DFT results

Compound & Symmetry & Theory & Result \\
\hline
ordered YSBr$_{0.5}$Cl$_{0.5}$ & Pmm2 & r2SCAN + spin-orbit coupling & valence-band spin splitting 0.00 meV; spin-splitting energy ΔE (CB) 0.00 meV \\
Na2Al2ZrS6 & C2/m & r2SCAN + spin-orbit coupling & valence-band spin splitting 0.00 meV; coefficient α of the SOC-induced valence-band spin splitting 0.00 eV Å; spin-splitting energy ΔE (CB) 0.00 meV; conduction-band spin-splitting coefficient α 0.00 eV Å \\
C$_{13}$H$_{11}$NS$_{2}$ & P-1 & r2SCAN + spin-orbit coupling & valence-band spin splitting 0.00 meV; coefficient α of the SOC-induced valence-band spin splitting 0.00 eV Å; spin-splitting energy ΔE (CB) 0.00 meV; conduction-band spin-splitting coefficient α 0.00 eV Å \\
Ce$_{3}$As$_{2}$N$_{2}$ & C2/m & r2SCAN + spin-orbit coupling & valence-band spin splitting 0.00 meV; coefficient α of the SOC-induced valence-band spin splitting 0.00 eV Å; spin-splitting energy ΔE (CB) 0.00 meV; conduction-band spin-splitting coefficient α 0.00 eV Å \\
SrYAuTe3 & P21/m & r2SCAN + spin-orbit coupling & valence-band spin splitting 0.00 meV; coefficient α of the SOC-induced valence-band spin splitting 0.00 eV Å; spin-splitting energy ΔE (CB) 0.00 meV; conduction-band spin-splitting coefficient α 0.00 eV Å \\
K2NaNbO4 & I-4 & r2SCAN + spin-orbit coupling & valence-band spin splitting 7 meV; spin-splitting energy ΔE (CB) 0.00 meV \\
C5H6Br2N2O2 & Pnma & r2SCAN + spin-orbit coupling & valence-band spin splitting 0.00 meV; coefficient α of the SOC-induced valence-band spin splitting 0.00 eV Å; spin-splitting energy ΔE (CB) 0.00 meV; conduction-band spin-splitting coefficient α 0.00 eV Å \\
C$_{17}$H$_{18}$N$_{4}$S & P-1 & r2SCAN + spin-orbit coupling & valence-band spin splitting 0.00 meV; coefficient α of the SOC-induced valence-band spin splitting 0.00 eV Å; spin-splitting energy ΔE (CB) 0.00 meV; conduction-band spin-splitting coefficient α 0.00 eV Å \\
ZnAl$_{2}$SeS$_{3}$ & P1 & r2SCAN + spin-orbit coupling & valence-band spin splitting 0.00 meV; spin-splitting energy ΔE (CB) 0.00 meV \\
Hg$_{2}$PBrCl & C2/m & r2SCAN + spin-orbit coupling & valence-band spin splitting 0.00 meV; coefficient α of the SOC-induced valence-band spin splitting 0.00 eV Å; spin-splitting energy ΔE (CB) 0.00 meV; conduction-band spin-splitting coefficient α 0.00 eV Å \\
K$_{6}$SnBr$_{8}$ & R-3 & r2SCAN + spin-orbit coupling & valence-band spin splitting 0.00 meV; coefficient α of the SOC-induced valence-band spin splitting 0.00 eV Å; spin-splitting energy ΔE (CB) 0.00 meV; conduction-band spin-splitting coefficient α 0.00 eV Å \\
BaAu$_{2}$GeTe$_{2}$Se$_{2}$ & C2 & r2SCAN + spin-orbit coupling & valence-band spin splitting 56 meV; spin-splitting energy ΔE (CB) 54 meV \\
K$_{3}$GeO$_{3}$(NH$_{2}$) & P-1 & r2SCAN + spin-orbit coupling & valence-band spin splitting 0.00 meV; coefficient α of the SOC-induced valence-band spin splitting 0.00 eV Å; spin-splitting energy ΔE (CB) 0.00 meV; conduction-band spin-splitting coefficient α 0.00 eV Å \\
C15H9BrCl2O & P-1 & r2SCAN + spin-orbit coupling & valence-band spin splitting 0.00 meV; coefficient α of the SOC-induced valence-band spin splitting 0.00 eV Å; spin-splitting energy ΔE (CB) 0.00 meV; conduction-band spin-splitting coefficient α 0.00 eV Å \\
Li$_{2}$AgPO$_{4}$ & I-42m & r2SCAN + spin-orbit coupling & valence-band spin splitting 54 meV; spin-splitting energy ΔE (CB) 0.00 meV \\
AuGaO2 & R-3m & r2SCAN + spin-orbit coupling & valence-band spin splitting 0.00 meV; coefficient α of the SOC-induced valence-band spin splitting 0.00 eV Å; spin-splitting energy ΔE (CB) 0.00 meV; conduction-band spin-splitting coefficient α 0.00 eV Å \\
ZnSnO$_{3}$ & Pnma & r2SCAN + spin-orbit coupling & valence-band spin splitting 0.00 meV; coefficient α of the SOC-induced valence-band spin splitting 0.00 eV Å; spin-splitting energy ΔE (CB) 0.00 meV; conduction-band spin-splitting coefficient α 0.00 eV Å \\
AgGaOS & P21/c & r2SCAN + spin-orbit coupling & valence-band spin splitting 0.00 meV; coefficient α of the SOC-induced valence-band spin splitting 0.00 eV Å; spin-splitting energy ΔE (CB) 0.00 meV; conduction-band spin-splitting coefficient α 0.00 eV Å \\
Sr$_{4}$WN$_{4}$Cl$_{2}$ & P2$_{1}$/m & r2SCAN + spin-orbit coupling & valence-band spin splitting 0.00 meV; coefficient α of the SOC-induced valence-band spin splitting 0.00 eV Å; spin-splitting energy ΔE (CB) 0.00 meV; conduction-band spin-splitting coefficient α 0.00 eV Å \\
Rb2BiScTe4 & P2/m & r2SCAN + spin-orbit coupling & valence-band spin splitting 0.00 meV; coefficient α of the SOC-induced valence-band spin splitting 0.00 eV Å; spin-splitting energy ΔE (CB) 0.00 meV; conduction-band spin-splitting coefficient α 0.00 eV Å \\
MgCd(NO2)4·2H2O & C2/c & r2SCAN + spin-orbit coupling & valence-band spin splitting 0.00 meV; coefficient α of the SOC-induced valence-band spin splitting 0.00 eV Å; spin-splitting energy ΔE (CB) 0.00 meV; conduction-band spin-splitting coefficient α 0.00 eV Å \\
Fr$_{2}$TlLaCl$_{6}$ & Fm-3m & r2SCAN + spin-orbit coupling & valence-band spin splitting 0.00 meV; coefficient α of the SOC-induced valence-band spin splitting 0.00 eV Å; spin-splitting energy ΔE (CB) 0.00 meV; conduction-band spin-splitting coefficient α 0.00 eV Å \\
inverse spinel Mg$_{2}$SnO$_{4}$ & Imma & r2SCAN + spin-orbit coupling & valence-band spin splitting 0.00 meV; coefficient α of the SOC-induced valence-band spin splitting 0.00 eV Å; spin-splitting energy ΔE (CB) 0.00 meV; conduction-band spin-splitting coefficient α 0.00 eV Å \\
Ge$_{2}$N$_{3}$H & Cmc2$_{1}$ & r2SCAN + spin-orbit coupling & valence-band spin splitting 7 meV; spin-splitting energy ΔE (CB) 0.00 meV \\
Tl$_{2}$SnO$_{3}$ & Pnma & r2SCAN + spin-orbit coupling & valence-band spin splitting 0.00 meV; coefficient α of the SOC-induced valence-band spin splitting 0.00 eV Å; spin-splitting energy ΔE (CB) 0.00 meV; conduction-band spin-splitting coefficient α 0.00 eV Å \\
Na3VO3Se & R3c & r2SCAN + spin-orbit coupling & valence-band spin splitting 0.00 meV; spin-splitting energy ΔE (CB) 0.00 meV \\
BaLaZnNbO$_{6}$ & P1 & r2SCAN + spin-orbit coupling & valence-band spin splitting 3 meV; coefficient α of the SOC-induced valence-band spin splitting 0.12 eV Å; spin-splitting energy ΔE (CB) 20 meV \\
ordered Sb$_{2}$Se$_{1.5}$S$_{1.5}$ & Pmc2$_{1}$ & r2SCAN + spin-orbit coupling & valence-band spin splitting 11 meV; spin-splitting energy ΔE (CB) 33 meV; conduction-band spin-splitting coefficient α 0.45 eV Å \\
CaSe2 & Pa-3 & r2SCAN + spin-orbit coupling & valence-band spin splitting 0.00 meV; coefficient α of the SOC-induced valence-band spin splitting 0.00 eV Å; spin-splitting energy ΔE (CB) 0.00 meV; conduction-band spin-splitting coefficient α 0.00 eV Å \\
C$_{16}$H$_{12}$N$_{6}$Pd & P2$_{1}$/c & r2SCAN + spin-orbit coupling & valence-band spin splitting 0.00 meV; coefficient α of the SOC-induced valence-band spin splitting 0.00 eV Å; spin-splitting energy ΔE (CB) 0.00 meV; conduction-band spin-splitting coefficient α 0.00 eV Å \\
La$_{2}$MoN$_{4}$ & P2$_{1}$/c & r2SCAN + spin-orbit coupling & valence-band spin splitting 0.00 meV; coefficient α of the SOC-induced valence-band spin splitting 0.00 eV Å; spin-splitting energy ΔE (CB) 0.00 meV; conduction-band spin-splitting coefficient α 0.00 eV Å \\
Sr$_{3}$Bi$_{2}$Te$_{2}$S$_{4}$ & R-3m & r2SCAN + spin-orbit coupling & valence-band spin splitting 0.00 meV; coefficient α of the SOC-induced valence-band spin splitting 0.00 eV Å; spin-splitting energy ΔE (CB) 0.00 meV; conduction-band spin-splitting coefficient α 0.00 eV Å \\